{"compound": "bare W(110) slab", "system": "reaction MoO2Cl2 → MoO2Cl2* (between the inhibitors) at a full inhibitor layer of butanethiol (bound by BuSH → C4H9S* + ½ H2; 6.1 per nm²), less one molecule per cell,, 1.48 nm² of surface per supercell", "method": "r2SCAN+rVV10", "remark": "not checked against measurements; the inhibitors move aside, over an unknown barrier; the reference layer relaxed to a lower form; the top may be a constrained point on the way into the layer", "ETS relative to the separated reactants [eV]": -0.95}
{"compound": "amorphous SiO2 surface with an OH density of 4.1 nm⁻²", "system": "reaction C10H23Si* + H2 → C10H24Si + H* at a full inhibitor layer of (dimethylamino)dimethyl(octyl)silane (bound by SiMe2(nOct)(NMe2) + H* → SiC10H23* + C2H7N; 2.8 per nm²), 1.45 nm² supercell, gas pressure 10 Pa", "method": "transition-state theory on HSE06-D3(BJ)//r2SCAN+rVV10", "remark": "r2SCAN+rVV10 missed its lab check on layers' densities and losses; crowded by its periodic images; one patch of a glass that a learned potential made; the reference surface relaxed to a lower form; the slab has a lower form", "log10 of the site-normalised net rate (s⁻¹) at 150 °C, parallel reactions not considered": -26.8, "log10 of the site-normalised net rate (s⁻¹) at 250 °C, parallel reactions not considered": -21.2, "log10 of the site-normalised net rate (s⁻¹) at 350 °C, parallel reactions not considered": -17.4, "log10 of the site-normalised net rate (s⁻¹) at 450 °C, parallel reactions not considered": -14.7}
{"compound": "bare Cu(111) slab", "system": "tricarbonyl(1,3-cyclohexadiene)ruthenium adsorbed on a full inhibitor layer of butanethiol (bound by BuSH → C4H9S* + ½ H2; 6.1 per nm²), less one molecule per cell,, 1.48 nm² of surface per supercell", "method": "rev-vdW-DF2//r2SCAN+rVV10", "remark": "not checked against measurements", "adsorption energy for molecular (undissociated) adsorption, negative if favourable [eV]": -0.50}
{"compound": "hydroxylated monoclinic HfO2(-111) slab with a terminal OH density of 2.3 nm⁻² and a bridging OH density of 2.3 nm⁻²", "system": "MoO2Cl2 adsorbed on a full inhibitor layer of (dimethylamino)trimethylsilane (bound by SiMe3(NMe2) + H* → SiC3H9* + C2H7N; 3.1 per nm²), 1.31 nm² supercell, gas pressure 10 Pa", "method": "transition-state theory on rev-vdW-DF2//r2SCAN+rVV10", "remark": "not checked against measurements; with estimated vibrations", "log10(θ) at adsorption-desorption equilibrium for the intact molecule, 400 °C, reactions ignored": -11.3}